According to WC, Hf1 N3 Nb1 Ti1 [P3m1] (remark: doubtful: it includes the strain energy of another functional's geometry) has a formation energy per atom of -1.89 eV atom⁻¹. At the r2SCAN+rVV10 level, F4 O1 Tc1 [C2/c] (remark: doubtful: two programs disagree under rVV10) shows a formation energy per atom of -2.09 eV atom⁻¹.